{"formula": "AuBr₃Cs₂Rb₂", "sg": "Cmmm", "xc": "DFT (r2SCAN)", "lattice constant a [Å]": 10.08, "lattice constant b [Å]": 14.33, "lattice constant c [Å]": 5.030, "density [g/cm³]": 3.991, "mean distance to the nearest neighbour [Å]": 3.553, "mean distance from Br to its 6 nearest neighbours [Å]": 3.567}